We ran LAK with a full core hole on r²SCAN geometries on an O atom (neighbours Ga at 1.97 Å (which has 4 O), Zn at 2.03 Å (5 O), In at 2.09 Å (5 O), In at 2.33 Å (4 O); 2.39 Å from the defect) at an O vacancy (charge 0; the missing O was bonded to 1 In, 2 Ga and 1 Zn; nearest metals In at 1.6 Å, Zn at 2.0 Å, Ga at 2.3 Å, Ga at 2.5 Å and Ga at 2.8 Å) in amorphous InGaZnO4 (broadened by 1 eV, energy scale aligned to the experimental peak of ZnO) (remark: such values missed their lab check; a learned potential made the glass) and found that its onset of the O K-edge absorption (where the cross-section reaches 0.25 Mb) is 531.59 eV, its centroid of the O K-edge absorption (over 528 to 548 eV) is 538.82 eV, its peak energy of the O K-edge absorption (1st of 3 peaks) is 534.1 eV, its peak energy of the O K-edge absorption (2nd of 3 peaks) is 538.3 eV and its peak energy of the O K-edge absorption (3rd of 3 peaks) is 542.9 eV.

We ran r²SCAN with a full core hole on an O atom (neighbours Ga at 1.91 Å (which has 5 O), Zn at 1.99 Å (4 O), In at 2.17 Å (5 O), In at 2.30 Å (6 O)) in amorphous In-Ga-Zn oxide (In:Ga:Zn = 2:1:2) (defect-free, quenched sample 3, 1 eV broadening, energy scale calibrated to ZnO's measured peak) (remark: such values missed their lab check; a learned potential made the glass) and found that its onset of the O K-edge absorption (where the cross-section reaches 0.25 Mb) is 532.46 eV, its centroid of the O K-edge absorption (over 528 to 548 eV) is 538.34 eV, its peak energy of the O K-edge absorption (1st of 2 peaks) is 535.2 eV and its peak energy of the O K-edge absorption (2nd of 2 peaks) is 538.1 eV.

When an O atom (neighbours Zn at 1.83 Å (which has 3 O), In at 2.09 Å (5 O), In at 2.11 Å (6 O); 2.98 Å from the defect) at an O vacancy (charge +2; the missing O was bonded to 2 In and 2 Zn; nearest metals Zn at 1.9 Å, In at 2.2 Å, In at 2.3 Å, Zn at 2.5 Å and In at 3.6 Å) in non-crystalline In–Ga–Zn oxide with [In]:[Ga]:[Zn] = 3:1:2 (broadened by 1 eV, energy scale aligned to the experimental peak of ZnO) is calculated with LAK with a full core hole on r²SCAN geometries (remark: such values missed their lab check; a learned potential made the glass), the onset of the O K-edge absorption (where the cross-section reaches 0.25 Mb) is 531.69 eV, the centroid of the O K-edge absorption (over 528 to 548 eV) is 538.46 eV, the peak energy of the O K-edge absorption (1st of 5 peaks) is 533.3 eV, the peak energy of the O K-edge absorption (2nd of 5 peaks) is 537.8 eV, the peak energy of the O K-edge absorption (3rd of 5 peaks) is 540.0 eV and the peak energy of the O K-edge absorption (4th of 5 peaks) is 542.8 eV.

We ran r²SCAN with half a core hole on an O atom (neighbours Ga at 1.86 Å (which has 4 O), In at 2.10 Å (6 O), In at 2.11 Å (6 O)) in non-crystalline In–Ga–Zn oxide with [In]:[Ga]:[Zn] = 4:2:3 (defect-free cell from quench 3, reconstructed into a lower-energy geometry, 1 eV spectral smearing, energy scale anchored to the experimental peak of ZnO) (remark: such values missed their lab check; a learned potential made the glass) and found that its onset of the O K-edge absorption (where the cross-section reaches 0.25 Mb) is 531.49 eV, its centroid of the O K-edge absorption (over 528 to 548 eV) is 538.62 eV, its peak energy of the O K-edge absorption (1st of 2 peaks) is 533.5 eV and its peak energy of the O K-edge absorption (2nd of 2 peaks) is 538.8 eV.

We ran r²SCAN with half a core hole on an O atom (neighbours Ga at 1.92 Å (which has 4 O), In at 2.07 Å (5 O), In at 2.24 Å (6 O)) in amorphous indium gallium oxide with an atomic In:Ga ratio of 3:1 (sample 3, generated by quenching, no defect introduced, smeared by 1 eV, energy axis anchored to the peak position measured for ZnO) (remark: such values missed their lab check; a learned potential made the glass) and found that its onset of the O K-edge absorption (where the cross-section reaches 0.25 Mb) is 531.49 eV, its centroid of the O K-edge absorption (over 528 to 548 eV) is 538.10 eV, its peak energy of the O K-edge absorption (1st of 3 peaks) is 533.3 eV, its peak energy of the O K-edge absorption (2nd of 3 peaks) is 535.4 eV and its peak energy of the O K-edge absorption (3rd of 3 peaks) is 537.7 eV.

When an O atom (neighbours In at 2.06 Å (which has 4 O), Ga at 2.14 Å (5 O), In at 2.19 Å (5 O), Zn at 2.28 Å (5 O); 2.59 Å from the defect) at an O vacancy (charge +2; the missing O was bonded to 3 In and 1 Ga; nearest metals In at 2.2 Å, In at 2.4 Å, Ga at 2.6 Å, In at 2.8 Å and In at 3.8 Å) in non-crystalline In–Ga–Zn oxide with [In]:[Ga]:[Zn] = 4:1:1 (broadened by 1 eV, energy scale aligned to the experimental peak of ZnO) is calculated with r²SCAN with half a core hole (remark: such values missed their lab check; a learned potential made the glass), the onset of the O K-edge absorption (where the cross-section reaches 0.25 Mb) is 530.20 eV, the centroid of the O K-edge absorption (over 528 to 548 eV) is 538.11 eV, the peak energy of the O K-edge absorption (1st of 4 peaks) is 534.3 eV, the peak energy of the O K-edge absorption (2nd of 4 peaks) is 535.8 eV, the peak energy of the O K-edge absorption (3rd of 4 peaks) is 539.7 eV and the peak energy of the O K-edge absorption (4th of 4 peaks) is 545.8 eV.

We ran r²SCAN with half a core hole on an O atom (neighbours Ga at 1.90 Å (which has 4 O), In at 2.15 Å (6 O), In at 2.25 Å (5 O)) in amorphous In-Ga-Zn oxide (In:Ga:Zn = 1:2:1) (defect-free, quenched sample 3, 1 eV broadening, energy scale calibrated to ZnO's measured peak) (remark: such values missed their lab check; a learned potential made the glass) and found that its onset of the O K-edge absorption (where the cross-section reaches 0.25 Mb) is 531.71 eV, its centroid of the O K-edge absorption (over 528 to 548 eV) is 538.35 eV, its peak energy of the O K-edge absorption (1st of 3 peaks) is 533.6 eV, its peak energy of the O K-edge absorption (2nd of 3 peaks) is 538.4 eV and its peak energy of the O K-edge absorption (3rd of 3 peaks) is 544.5 eV.

We ran r²SCAN with half a core hole on an O atom (neighbours Ga at 1.86 Å (which has 4 O), Zn at 1.96 Å (4 O), In at 2.22 Å (6 O), In at 2.41 Å (6 O)) in non-crystalline In–Ga–Zn oxide with [In]:[Ga]:[Zn] = 5:1:3 (sample 4, generated by quenching, no defect introduced, smeared by 1 eV, energy axis anchored to the peak position measured for ZnO) (remark: such values missed their lab check; a learned potential made the glass) and found that its onset of the O K-edge absorption (where the cross-section reaches 0.25 Mb) is 532.36 eV, its centroid of the O K-edge absorption (over 528 to 548 eV) is 538.71 eV, its peak energy of the O K-edge absorption (1st of 3 peaks) is 534.5 eV, its peak energy of the O K-edge absorption (2nd of 3 peaks) is 538.0 eV and its peak energy of the O K-edge absorption (3rd of 3 peaks) is 547.0 eV.

We ran r²SCAN with half a core hole on an O atom (neighbours Zn at 1.86 Å (which has 4 O), Zn at 1.90 Å (5 O), Zn at 1.92 Å (4 O)) in non-crystalline In–Ga–Zn oxide with [In]:[Ga]:[Zn] = 1:3:6 (sample 1, generated by quenching, no defect introduced, smeared by 1 eV, energy axis anchored to the peak position measured for ZnO) (remark: such values missed their lab check; a learned potential made the glass) and found that its onset of the O K-edge absorption (where the cross-section reaches 0.25 Mb) is 531.64 eV, its centroid of the O K-edge absorption (over 528 to 548 eV) is 538.83 eV, its peak energy of the O K-edge absorption (1st of 3 peaks) is 536.4 eV, its peak energy of the O K-edge absorption (2nd of 3 peaks) is 538.5 eV and its peak energy of the O K-edge absorption (3rd of 3 peaks) is 543.1 eV.

We ran r²SCAN with half a core hole on an O atom (neighbours Ga at 1.88 Å (which has 4 O), Ga at 2.02 Å (5 O), In at 2.17 Å (6 O)) in non-crystalline In–Ga–Zn oxide with [In]:[Ga]:[Zn] = 1:3:2 (sample 3, generated by quenching, no defect introduced, smeared by 1 eV, energy axis anchored to the peak position measured for ZnO) (remark: such values missed their lab check; a learned potential made the glass) and found that its onset of the O K-edge absorption (where the cross-section reaches 0.25 Mb) is 531.69 eV, its centroid of the O K-edge absorption (over 528 to 548 eV) is 538.94 eV, its peak energy of the O K-edge absorption (1st of 2 peaks) is 533.4 eV and its peak energy of the O K-edge absorption (2nd of 2 peaks) is 541.9 eV.

When an O atom (neighbours Zn at 1.96 Å (which has 4 O), Zn at 1.97 Å (4 O), Zn at 2.01 Å (4 O), In at 2.22 Å (6 O)) in non-crystalline In–Ga–Zn oxide with [In]:[Ga]:[Zn] = 1:1:4 (sample 1, generated by quenching, no defect introduced, smeared by 1 eV, energy axis anchored to the peak position measured for ZnO) is calculated with r²SCAN with half a core hole (remark: such values missed their lab check; a learned potential made the glass), the onset of the O K-edge absorption (where the cross-section reaches 0.25 Mb) is 531.62 eV, the centroid of the O K-edge absorption (over 528 to 548 eV) is 538.88 eV, the peak energy of the O K-edge absorption (1st of 3 peaks) is 535.7 eV, the peak energy of the O K-edge absorption (2nd of 3 peaks) is 539.2 eV and the peak energy of the O K-edge absorption (3rd of 3 peaks) is 546.5 eV.

When the mean spectrum of 8 random O atoms in non-crystalline In–Ga–Zn oxide with [In]:[Ga]:[Zn] = 3:1:1 (sample 1, generated by quenching, no defect introduced, smeared by 1 eV, energy axis anchored to the peak position measured for ZnO) is calculated with r²SCAN with a full core hole (remark: such values missed their lab check; a learned potential made the glass), the onset of the O K-edge absorption (where the cross-section reaches 0.25 Mb) is 531.76 eV, the centroid of the O K-edge absorption (over 528 to 548 eV) is 538.36 eV, the peak energy of the O K-edge absorption (1st of 2 peaks) is 534.2 eV and the peak energy of the O K-edge absorption (2nd of 2 peaks) is 546.2 eV.

When an O atom (neighbours Zn at 2.00 Å (which has 5 O), In at 2.03 Å (5 O), In at 2.05 Å (4 O); 2.31 Å from the defect) at an O vacancy (charge +2; the missing O was bonded to 2 In and 2 Zn; nearest metals In at 2.1 Å, Zn at 2.6 Å, Zn at 2.6 Å, In at 2.7 Å and Zn at 3.2 Å) in amorphous indium zinc oxide with an atomic In:Zn ratio of 1:3 (broadened by 1 eV, energy scale aligned to the experimental peak of ZnO) is calculated with LAK with a full core hole on r²SCAN geometries (remark: such values missed their lab check; a learned potential made the glass; includes a lasting rearrangement of the glass), the onset of the O K-edge absorption (where the cross-section reaches 0.25 Mb) is 530.71 eV, the centroid of the O K-edge absorption (over 528 to 548 eV) is 538.39 eV, the peak energy of the O K-edge absorption (1st of 4 peaks) is 532.5 eV, the peak energy of the O K-edge absorption (2nd of 4 peaks) is 535.2 eV, the peak energy of the O K-edge absorption (3rd of 4 peaks) is 538.7 eV and the peak energy of the O K-edge absorption (4th of 4 peaks) is 547.1 eV.

We ran r²SCAN with a full core hole on an O atom (neighbours Zn at 2.07 Å (which has 4 O), In at 2.13 Å (5 O), In at 2.14 Å (5 O), In at 2.14 Å (5 O); 2.26 Å from the defect) at an O vacancy (charge +2; the missing O was bonded to 4 In; nearest metals In at 2.3 Å, In at 2.3 Å, In at 2.3 Å, In at 2.5 Å and In at 3.3 Å) in amorphous indium zinc oxide with an atomic In:Zn ratio of 1:1 (broadened by 1 eV, energy scale aligned to the experimental peak of ZnO) (remark: such values missed their lab check; a learned potential made the glass; the structure isn't a minimum in HSE06; includes a lasting rearrangement of the glass) and found that its onset of the O K-edge absorption (where the cross-section reaches 0.25 Mb) is 531.52 eV, its centroid of the O K-edge absorption (over 528 to 548 eV) is 538.33 eV, its peak energy of the O K-edge absorption (1st of 2 peaks) is 533.7 eV and its peak energy of the O K-edge absorption (2nd of 2 peaks) is 539.7 eV.

When an O atom (neighbours Ga at 1.85 Å (which has 5 O), Ga at 1.87 Å (4 O), Ga at 1.92 Å (5 O)) in amorphous Ga2O3 (sample 3, generated by quenching, no defect introduced, smeared by 1 eV, energy axis anchored to the peak position measured for ZnO) is calculated with r²SCAN with half a core hole (remark: such values missed their lab check; a learned potential made the glass), the onset of the O K-edge absorption (where the cross-section reaches 0.25 Mb) is 532.75 eV, the centroid of the O K-edge absorption (over 528 to 548 eV) is 539.39 eV, the peak energy of the O K-edge absorption (1st of 4 peaks) is 534.9 eV, the peak energy of the O K-edge absorption (2nd of 4 peaks) is 538.8 eV, the peak energy of the O K-edge absorption (3rd of 4 peaks) is 541.1 eV and the peak energy of the O K-edge absorption (4th of 4 peaks) is 543.1 eV.

When an O atom (of a hydroxyl; neighbours Zn at 1.94 Å (which has 4 O), Zn at 2.22 Å (5 O), In at 2.26 Å (6 O); H at 0.991 Å; 0.99 Å from the defect) at interstitial H (charge +1; as a hydroxyl; nearest metals Zn at 2.2 Å, Zn at 2.3 Å, Zn at 2.4 Å, In at 2.8 Å and In at 2.9 Å) in non-crystalline In–Ga–Zn oxide with [In]:[Ga]:[Zn] = 5:1:6 (broadened by 1 eV, energy scale aligned to the experimental peak of ZnO) is calculated with r²SCAN with a full core hole (remark: such values missed their lab check; a learned potential made the glass), the onset of the O K-edge absorption (where the cross-section reaches 0.25 Mb) is 533.41 eV, the centroid of the O K-edge absorption (over 528 to 548 eV) is 539.34 eV, the peak energy of the O K-edge absorption (1st of 2 peaks) is 538.3 eV and the peak energy of the O K-edge absorption (2nd of 2 peaks) is 543.8 eV.

When an O atom (of a hydroxyl; neighbours Ga at 1.96 Å (which has 5 O), In at 2.37 Å (5 O), In at 2.40 Å (6 O); H at 0.976 Å; 0.98 Å from the defect) at interstitial H (charge +1; as a hydroxyl; nearest metals Ga at 2.4 Å, In at 2.6 Å, In at 2.7 Å, In at 3.0 Å and Ga at 3.3 Å) in amorphous In-Ga-Zn oxide (In:Ga:Zn = 2:2:1) (1 eV broadening, energy scale calibrated to ZnO's measured peak) is calculated with r²SCAN with a full core hole (remark: such values missed their lab check; a learned potential made the glass; includes a lasting rearrangement of the glass), the onset of the O K-edge absorption (where the cross-section reaches 0.25 Mb) is 533.56 eV, the centroid of the O K-edge absorption (over 528 to 548 eV) is 539.33 eV, the peak energy of the O K-edge absorption (1st of 3 peaks) is 536.5 eV, the peak energy of the O K-edge absorption (2nd of 3 peaks) is 540.3 eV and the peak energy of the O K-edge absorption (3rd of 3 peaks) is 546.0 eV.

We ran r²SCAN with half a core hole on an O atom (neighbours Ga at 1.84 Å (which has 4 O), In at 2.10 Å (5 O), In at 2.17 Å (5 O)) in amorphous In-Ga-Zn oxide (In:Ga:Zn = 2:1:1) (defect-free, quenched sample 1, 1 eV broadening, energy scale calibrated to ZnO's measured peak) (remark: such values missed their lab check; a learned potential made the glass) and found that its onset of the O K-edge absorption (where the cross-section reaches 0.25 Mb) is 531.89 eV, its centroid of the O K-edge absorption (over 528 to 548 eV) is 538.62 eV, its peak energy of the O K-edge absorption (1st of 2 peaks) is 534.1 eV and its peak energy of the O K-edge absorption (2nd of 2 peaks) is 539.7 eV.

When an O atom (neighbours Ga at 1.86 Å (which has 4 O), In at 2.05 Å (5 O), In at 2.28 Å (6 O), In at 2.57 Å (6 O); 2.08 Å from the defect) at an O vacancy (charge +2; the missing O was bonded to 2 In and 1 Ga; nearest metals In at 2.0 Å, In at 2.2 Å, Ga at 2.3 Å, In at 3.6 Å and Zn at 3.8 Å) in non-crystalline In–Ga–Zn oxide with [In]:[Ga]:[Zn] = 10:1:1 (broadened by 1 eV, energy scale aligned to the experimental peak of ZnO) is calculated with r²SCAN with half a core hole (remark: such values missed their lab check; a learned potential made the glass; includes a lasting rearrangement of the glass), the onset of the O K-edge absorption (where the cross-section reaches 0.25 Mb) is 531.12 eV, the centroid of the O K-edge absorption (over 528 to 548 eV) is 538.69 eV, the peak energy of the O K-edge absorption (1st of 3 peaks) is 535.0 eV, the peak energy of the O K-edge absorption (2nd of 3 peaks) is 538.7 eV and the peak energy of the O K-edge absorption (3rd of 3 peaks) is 545.0 eV.

We ran LAK with a full core hole on r²SCAN geometries on an O atom (neighbours In at 2.10 Å (which has 6 O), In at 2.19 Å (6 O), In at 2.19 Å (6 O)) in amorphous In2O3 (defect-free, quenched sample 4, 1 eV broadening, energy scale calibrated to ZnO's measured peak) (remark: such values missed their lab check; a learned potential made the glass) and found that its onset of the O K-edge absorption (where the cross-section reaches 0.25 Mb) is 531.07 eV, its centroid of the O K-edge absorption (over 528 to 548 eV) is 538.33 eV, its peak energy of the O K-edge absorption (1st of 5 peaks) is 532.9 eV, its peak energy of the O K-edge absorption (2nd of 5 peaks) is 535.1 eV, its peak energy of the O K-edge absorption (3rd of 5 peaks) is 538.8 eV and its peak energy of the O K-edge absorption (4th of 5 peaks) is 543.9 eV.

We ran r²SCAN with half a core hole on an O atom (neighbours Zn at 1.94 Å (which has 4 O), Zn at 1.94 Å (4 O), Zn at 2.00 Å (4 O), In at 2.25 Å (5 O)) in non-crystalline In–Ga–Zn oxide with [In]:[Ga]:[Zn] = 1:1:2 (sample 1, generated by quenching, no defect introduced, smeared by 1 eV, energy axis anchored to the peak position measured for ZnO) (remark: such values missed their lab check; a learned potential made the glass) and found that its onset of the O K-edge absorption (where the cross-section reaches 0.25 Mb) is 531.73 eV, its centroid of the O K-edge absorption (over 528 to 548 eV) is 539.00 eV, its peak energy of the O K-edge absorption (1st of 5 peaks) is 534.3 eV, its peak energy of the O K-edge absorption (2nd of 5 peaks) is 536.6 eV, its peak energy of the O K-edge absorption (3rd of 5 peaks) is 538.6 eV and its peak energy of the O K-edge absorption (4th of 5 peaks) is 544.1 eV.